Calculated properties

Task: estimate the r2SCAN+rVV10 result for the band of the bend of OH bonded to two Al (mixed with the bend of OH bonded to two Al and Mo; the 4th highest in wavenumber of 7 such; one mode per cell) at the reacting site before the step O-H* + (O)2MoF4* → (O)3MoF3* + HF (earlier: MoF6 binds at O-H and loses F as HF, then the grafted group loses F as HF to another O-H) on hydroxyl-terminated α-Al2O3(0001) (15.3 μ-OH/nm²) (1.4 nm² cell).
Answer: share of the assigned vibration in the band 43 %

Task: estimate the harmonic transition-state theory on rev-vdW-DF2 result for the reaction CH3CH(CH3)OH* → CH3C(CH3)OH* + H* on Rh(111) precovered with 2.5 Me-amd per nm² (1.57 nm² cell, Me-amd: N,N'-dimethylacetamidinate) (remark: this method missed its lab check on clean surfaces' barriers; may be too fast, as any rise to the separated fragments isn't counted).
Answer: log10 of the rate constant of the forward reaction in s⁻¹ at 200 °C 2.6, log10 of the rate constant of the forward reaction in s⁻¹ at 300 °C 4.3 and log10 of the rate constant of the forward reaction in s⁻¹ at 400 °C 5.6

Task: estimate the DD-r2SCAN result for a vacancy of S in 2H-WS2 [P63/mmc] (net spin 0 μB at charge 0 and 1 μB at charge -1) (remark: from an extrapolated curve; such barriers missed their lab check, and real ones can be far lower).
Answer: classical electron capture barrier at charge 0 from the configuration coordinate diagram 0.31 eV

Q: What does rev-vdW-DF2 give for the band of the Si-N stretch of NH2 bonded to Si (mixed with the motion of the slab's own bonds; the higher in wavenumber of 2 such; one mode per cell) at the reacting site after the step N-H* + HfCl4 → N-HfCl3* + HCl on amorphous Si3N4 with 4.3 NH2 and 4.3 NH per nm² (1.2 nm² cell) (remark: such values missed their lab check in r2SCAN+rVV10; one small patch, and a learned potential made the glass; the product may have lower forms)?
A: The harm. freq. is 886 1/cm.

Task: estimate the r2SCAN+rVV10 result for planar-constrained hexagonal h-GaN with 8.33% of the cations replaced by Be and 8.33% by Sn (stress-free, one quasi-random Ga40Be4Sn4N48 cell) (remark: not checked against measurements).
Answer: ΔE vs. wurtzite (B4) 426.8 meV per formula unit

Task: estimate the DFT-r2SCAN result for an In atom (bonded to 6 O; 3.12 Å from the defect) at interstitial H (charge -1; as H on metal; nearest metals In at 1.9 Å, In at 2.7 Å, In at 2.9 Å, In at 3.1 Å and In at 3.2 Å) in amorphous In2O3 (remark: not checked against measurements; a learned potential made the glass; usually not the lowest form at this charge; without the cell's charged background, about 0.2 eV higher per unit of positive charge; with the core hole its sign may differ).
Answer: In 1s BE shift (initial state only) vs. mean In BE of the defect-free film 0.15 eV and initial-state contribution to the In 1s binding energy shift, referenced to the same atom with no defect present 0.03 eV

Q: What does RPBE give for O diffusion along the Σ27 (115)[1-10] symmetric tilt grain boundary in fcc Cu (remark: the same calculation in r2SCAN missed its lab check)?
A: The ΔE_sub of O relative to the most stable O state there is 0.42 eV and the energy of the O interstitial relative to the lowest-energy O configuration there is 0.00 eV.

Q: What does r2SCAN+rVV10 give for the reaction Si-N + H2 → Si-H + H-N of one molecule with one Si-N bond in Hf2Si2O5N2 in non-crystalline form (at one 1.69 Å bond picked as typical, with the attacked Si bonded to 2 O and 2 N, and the leaving N to 3 Si at angles of 120° and 151° to the bond, in the product) (remark: a learned potential made the glass; other bonds change too; the attacked bond doesn't fully break)?
A: The net Bader charge of the silicon atom under attack is 3.07 e, the net Bader charge on the departing N is -2.01 e, the Bader charge of the molecule's attacking hydrogen is -0.67 e and the Bader charge of the transferred hydrogen is 0.43 e.

Task: estimate the DFT-r2SCAN result for a complex of a vacant La site and H at an interstitial site (Va_La–H_i) in rhombohedral perovskite lanthanum aluminum oxide (charge -2, C2 symmetry, local vibrational mode: the highest of 2, mainly a stretch of O-H).
Answer: fraction of the mode's kinetic energy localized on the defect's H atom 0.94, fractional contribution to the kinetic energy of the mode from one oxygen atom located 0.97 Å from the defect hydrogen 0.06 and tilt of the defect H atom's oscillation direction away from the c-axis 90 degrees

Task: estimate the DFT-r2SCAN result for diffusion of the substitutional Nb–V_Al complex along the [1-10]-axis Σ3 (112) symmetric tilt grain boundary of IrAl (CsCl type) (remark: not checked against measurements).
Answer: ΔE_seg (reference: same defect in bulk IrAl, negative = segregation favored) -0.50 eV

Q: What does HSE06 on r2SCAN geometries give for an O atom (bonded to 3 Ga at 1.88 to 1.96 Å) in amorphous indium gallium oxide with an atomic In:Ga ratio of 1:2 (defect-free, quenched sample 5) (remark: such values missed their lab check; a learned potential made the glass)?
A: The C_Q(¹⁷O) is 4.77 MHz.

Q: What does HSE06 on r2SCAN geometries give for an O atom (bonded to 1 In and 2 Ga; 2.18 Å from the defect) at an O vacancy holding one H (charge +1; as H on metal; the missing O was bonded to 1 In, 1 Ga and 2 Zn; nearest metals Ga at 1.9 Å, Zn at 2.3 Å, In at 2.5 Å, Zn at 2.6 Å and Ga at 3.2 Å) in amorphous In-Ga-Zn oxide (In:Ga:Zn = 3:2:1) (remark: such values missed their lab check; a learned potential made the glass; includes a lasting rearrangement of the glass)?
A: The C_Q(¹⁷O) is -5.93 MHz.

Task: estimate the r2SCAN ΔSCF on r2SCAN+rVV10 geometries result for an N atom (bonded to 2 C and Hf; one of 2 alike) of intact adsorbed HfCp(NMe2)3 on hydroxylated wurtzite ZnO(0001), with 5.6 bridging OH per nm² (coverage 0.92 per nm²) (remark: not checked against measurements; the slab has an unscreened polarization field; partly dissociated, with a bond stretched by over 18%; a bond of the surface opens).
Answer: core-level N 1s binding-energy shift relative to N bonded to 2 C and Hf in gaseous HfCp(NMe2)3, a mean over 3 such atoms -2.98 eV, ΔBE_initial(N 1s) vs. N bonded to 2 C and Hf in gas-phase HfCp(NMe2)3, 3-atom mean -2.03 eV and final-state (screening) part of the N 1s shift relative to N bonded to 2 C and Hf in gaseous HfCp(NMe2)3, a mean over 3 such atoms -0.95 eV

Q: What does optB88-vdW//rev-vdW-DF2 give for CHCHNH2* → CHCHNH* + H* on Co/Si-terminated CoSi2(110) (remark: the same calculation in rev-vdW-DF2 missed its lab check)?
A: The barrier height from the adsorbed reactant to the transition state is 0.94 eV.

Q: What does r2SCAN+rVV10 give for a 4-atom Sn cluster on clean TiSi2(001) in the C54 structure (remark: the thin slab distorts; the surface is metastable, as it has a lower form; this method missed its lab check; reactions weren't searched for, so a lower one may exist)?
A: The energy of the surface-bond-breaking configuration relative to the lowest-energy intact configuration is -0.02 eV.

Task: estimate the DFT-HSE06 result for Cu at an interstitial site (Cu_i) in Si (silicon) (charge 0, spin 1/2, about Td symmetry, nucleus: Si with 4 Si at 2.36 to 2.39 Å and 1 Cu at 2.42 Å, 2.42 Å from the atom with the most spin, mean of 4 alike) (remark: probably depends on the cell's size; the isotropic part lacks core polarization).
Answer: isotropic part of the ²⁹Si hyperfine tensor -27.8 MHz and A_dip(²⁹Si) (A∥ = A_iso + 2A_dip) 0.38 MHz